| Formula | Method | Shortest bond from adsorbate C to surface Rh [Å] | Longest C-C bond length within the adsorbate [Å] | C-H bond length within the adsorbate [Å] |
|---|---|---|---|---|
| CCHCHC adsorbed on Rh(100) | rev-vdW-DF2 | 2.05 | 1.45 | 1.09 |